Computed values

Calculations on iron on the aluminum site (FeAl) in wurtzite aluminum nitride (charge 0, spin 5/2, about C3v symmetry, nucleus: Al with 4 N at 1.88 to 1.90 Å, 3.12 Å from the atom with the most spin, mean of 9 alike) with HSE (remark: the isotropic part lacks core polarization) yield an isotropic ²⁷Al HFCC of 2.79 MHz and a b(²⁷Al) = (A_∥ − A_iso)/2 of 0.71 MHz.
Calculations on N on O's site next to a vacancy of Al in θ-Al2O3 in C2/m (charge +1, spin 1/2, on the Al site with 4 O at a mean 1.77 Å and the O site with 3 Al at a mean 1.83 Å, about C1 symmetry, nucleus: Al with 6 O at 1.85 to 2.00 Å, part of the defect, 2.73 Å from the atom with the most spin) with r2SCAN on HSE06 geometries (remark: the isotropic part lacks core polarization) yield an isotropic ²⁷Al HFCC of -0.01 MHz and a b(²⁷Al) = (A_∥ − A_iso)/2 of 0.75 MHz.